First-principles data

r2SCAN predicts that Sc4CoAl3 [P4/mmm] has a net magnetic moment μ of 0.09 μ_B/atom.